Simulation summary

[r²SCAN] Co₃Ir₄Rh in Pmma, No. 51: Co 3d electron count per atom (filled states) = 7.6, band center ε_3d − E_F of occupied Co states = -2.93 eV, Rh 4d electron count per atom (filled states) = 8.2, band center ε_4d − E_F of occupied Rh states = -3.49 eV, Ir 5d electron count per atom (filled states) = 7.9, band center ε_5d − E_F of occupied Ir states = -3.61 eV